compound; symmetry; system; method; result
Hf3In; Fmmm; -; hybrid DFT (HSE06); calculated band gap 0.00 eV
La2GaSi2; P4/mbm; on the lattice of Y2GaSi2; DFT (r2SCAN); N(E) within ~0.2 eV of EF 0.428 states/eV per atom
Al₃GaN₃As; P3m1, trigonal; -; hybrid DFT (HSE06); calculated band gap 0.00 eV
Ca2RuPt3; R-3m; -; DFT (PBEsol); mean atomic volume 18.0 Å³ per atom